Computed values

NbP4O12 (Pbcn, No. 60) | r2SCAN | calculated band gap: 0.71 eV
SiTe2O8 (P2_1, No. 4) | HSE06 | calculated band gap: 3.24 eV
Re3Ru2OsB9 (P6_3mc, No. 186) | HSE06 | calculated band gap: 0.00 eV
BeS2 (Pa-3) | HSE06 | calculated band gap: 2.54 eV
MgSnO2F2 (Pmma, No. 51) | HSE06 | calculated band gap: 3.97 eV
HgI2Cl (P1) | HSE06 | calculated band gap: 2.62 eV
HfGeC6 (P6_3mc, No. 186) | TASK | calculated band gap: 0.98 eV
C10H17 (P-1) | DD-r2SCANH | calculated band gap: 5.29 eV